ScAuO3 (Cmmm, no. 65); r²SCAN; position of the strongest infrared absorption band 411 cm-1; integrated IR intensity (strongest peak) 1350 km/mol; ΣI_IR 4642 km/mol; max. polar LO freq. 725 cm-1
MnCa4O5 (I4/m, no. 87); r2SCAN+U and HSE06; position of the strongest infrared absorption band 251 cm-1; integrated IR intensity (strongest peak) 1918 km/mol; ΣI_IR 6945 km/mol; max. polar LO freq. 581 cm-1
La2CoGaO6 (R-3); r2SCAN+U; position of the strongest infrared absorption band 411 cm-1; integrated IR intensity (strongest peak) 1871 km/mol; ΣI_IR 8803 km/mol; max. polar LO freq. 686 cm-1
Ta7LuO19 (P-6c2, no. 188); r²SCAN; position of the strongest infrared absorption band 269 cm-1; integrated IR intensity (strongest peak) 6207 km/mol; ΣI_IR 45178 km/mol; max. polar LO freq. 991 cm-1
In2VTe4 (P-3m1); r2SCAN+rVV10 and PBEsol+U; position of the strongest infrared absorption band 142 cm-1; integrated IR intensity (strongest peak) 428 km/mol; ΣI_IR 599 km/mol; max. polar LO freq. 219 cm-1
MnS6F2 (C2/m, no. 12); r2SCAN+rVV10 and HSE06; position of the strongest infrared absorption band 232 cm-1; integrated IR intensity (strongest peak) 467 km/mol; ΣI_IR 1332 km/mol; max. polar LO freq. 473 cm-1
SrYAgSe3 (Cmcm); r2SCAN+rVV10 and r2SCAN; position of the strongest infrared absorption band 136 cm-1; integrated IR intensity (strongest peak) 451 km/mol; ΣI_IR 1394 km/mol; max. polar LO freq. 221 cm-1
InBi3Se6 (R3m, no. 160); r2SCAN+rVV10 and r2SCAN; position of the strongest infrared absorption band 87 cm-1; integrated IR intensity (strongest peak) 1588 km/mol; ΣI_IR 4163 km/mol; max. polar LO freq. 193 cm-1